Calculated properties

Q: What does rVV10 give for orthorhombic NbV$_3$Ni$_8$ (Immm) (remark: doubtful: it includes the strain energy of another functional's geometry)?
A: The energy relative to the composition-weighted average of NbNi$_2$ and VNi$_2$ in their I4/mmm forms is 11.86 meV/atom.